Calculated properties

r2SCAN molecular dynamics run on m-HfO2(-111) (bare, then O exchanged for 2 F, 3.1/nm²), recoil ejection of Hf from the surface, surface-normal outward recoil, E_r = 23.71 eV, Hf with 4 Hf-O / 3 Hf-F bonds to the surface, 1.78 Å below the topmost atom, lateral cell 1.31 nm², 0 K, one trajectory finished: angle between the HfF2O velocity and the surface normal at the moment of escape = 60 deg, lateral KE of the ejected HfF2O as it comes clear = 1.89 eV, internal kinetic energy of HfF2O at the moment of escape = 3.98 eV, substrate kinetic energy as HfF2O escapes from the surface = 3.52 eV, maximum substrate atom displacement at the moment of HfF2O escape = 1.06 Å
r2SCAN molecular dynamics run on single-layer MoS2 loaded with 2.9 nm⁻² of added Cl, recoil ejection of MoCl3 from the surface, MoCl3 launched as a whole with 1.534 eV along the outward normal, its Mo having 2 bonds to surface S and lying 2.06 Å below the outermost atom, 1.40 nm² surface cell, T = 0 K, single trajectory finished: angle between the MoCl3S velocity and the surface normal at the moment of escape = 48 deg, lateral KE of the ejected MoCl3S as it comes clear = 0.19 eV, internal kinetic energy of MoCl3S at the moment of escape = 0.16 eV, substrate kinetic energy as MoCl3S escapes from the surface = 0.23 eV, maximum substrate atom displacement at the moment of MoCl3S escape = 0.59 Å
r2SCAN molecular dynamics run on fluorinated m-ZrO2(001), 7.5 F nm⁻² in bridging sites, recoil ejection of Zr from the surface, surface-normal outward recoil, E_r = 13.94 eV, Zr with 4 Zr-O / 2 Zr-F bonds to the surface, 1.14 Å below the topmost atom, lateral cell 1.07 nm², 0 K, one trajectory finished: angle between the ZrF2O velocity and the surface normal at the moment of escape = 28 deg, lateral KE of the ejected ZrF2O as it comes clear = 0.16 eV, internal kinetic energy of ZrF2O at the moment of escape = 2.20 eV, substrate kinetic energy as ZrF2O escapes from the surface = 1.55 eV, maximum substrate atom displacement at the moment of ZrF2O escape = 0.97 Å
r2SCAN molecular dynamics run on clean Al(110) surface after addition of 8.9 Cl/nm², recoil ejection of AlCl2 from the surface, AlCl2 launched as a whole with 3.123 eV along the outward normal, its Al having 2 bonds to surface Cl and lying 1.66 Å below the outermost atom, 0.90 nm² surface cell, T = 0 K, single trajectory (remark: may be off, as the trajectory didn't conserve energy well) finished: angle between the AlCl3 velocity and the surface normal at the moment of escape = 63 deg, lateral KE of the ejected AlCl3 as it comes clear = 0.34 eV, internal kinetic energy of AlCl3 at the moment of escape = 0.11 eV, substrate kinetic energy as AlCl3 escapes from the surface = 0.63 eV, maximum substrate atom displacement at the moment of AlCl3 escape = 0.89 Å